DFT results

tetragonal ZrP₂O₆S(1 1 0) surface [I4̄2d] was studied in r²SCAN+rVV10, where its specific surface energy equals 0.62 J/m2.